Calculated properties

NbNa₂Se₃ (P-31m)
functional: constrained RPA (on r2SCAN's bands without spin)
JH (cRPA, frontier d bands): 0.24 eV
ratio of the intersite electron-transfer energy cost to the hopping-induced orbital broadening: 0.79
U/W (cRPA, frontier d bands): 1.35
U_cRPA (frontier d bands): 1.8 eV